Calculated properties

Calculations on Ti$_3$PdNi$_2$(110) (space group P4/mmm) (7.9 Å thick) with HSEsol (remark: doubtful: it includes the strain energy of another functional's geometry) yield a surface energy of 1.80 J/m2. With DFT-PBEsol, we obtain for hexagonal ZrPt$_3$(0001) (11.5 Å thick) a surface energy of 2.14 J/m2. With DFT-PBEsol, we obtain for In$_2$CuAu$_3$Sn$_3$(11$\bar{2}$0) (space group P3m1) (9.2 Å thick) a surface energy of 0.61 J/m2. With Stillinger-Weber (force field), we obtain for the (010) surface of Hg2ZnS3 (space group Cmc21) (10.5 Å film) a surface energy of 0.71 J/m2. With MACE-MPA-0 (machine-learned potential), we obtain for the (100) surface of Mn2Ge (space group I4/mmm) (8.8 Å film) a surface energy of 1.50 J/m2. Calculations on Ca$_5$Mg$_4$Y(101) (space group P4/mmm) (11.4 Å thick) with HSE12s (remark: doubtful: it includes the strain energy of another functional's geometry) yield a surface energy of 0.65 J/m2. Calculations on Ga$_2$PBi(110) (space group I$\bar{4}$2d) (6.2 Å thick) with DFT-r2SCAN yield a surface energy of 0.61 J/m2. Calculations on the (311) surface of L12 Pt3Sn (space group Pm-3m) (4.8 Å film) with r2SCAN+D3(BJ)-ATM+SOC (remark: doubtful: it includes the strain energy of another functional's geometry) yield a surface energy of 1.73 J/m2.